1. free-standing (111) slab of polar orthorhombic (Pca21) Hf$_{0.5}$Zr$_{0.5}$O$_{2}$ with 5 cation layers, c is the polar axis, cation planes alternate between Hf and Zr, in-plane strain +1.5% (biaxial), nothing adsorbed: one-shot HSE06 on r2SCAN+rVV10 orbitals and geometries (remark: not checked against measurements) bulk energy change from the unstrained monoclinic (P21/c) phase to the parent crystal at the slab's strain 82.1 meV per cation
2. t-HfO$_{2}$ (001) slab in vacuum (P42/nmc, 6 cation layers), orientation referred to a 3.6 Å × 3.6 Å × 5.2 Å cell, in-plane strain ε$_{xx}$ = ε$_{yy}$ = +3%, uncovered faces, symmetry kept fixed: r2SCAN+rVV10 (remark: not checked against measurements) bulk energy change from the unstrained monoclinic (P21/c) phase to the parent crystal at the slab's strain 239.7 meV per cation
3. a free-standing (111) film of 5 cation layers cut from cubic (Fm-3m) ZrO2, at -1.5% biaxial strain, bare, held to its symmetry: one-shot HSE06 on r2SCAN+rVV10 orbitals and geometries (remark: not checked against measurements) bulk energy change from the unstrained monoclinic (P21/c) phase to the parent crystal at the slab's strain 184.9 meV per cation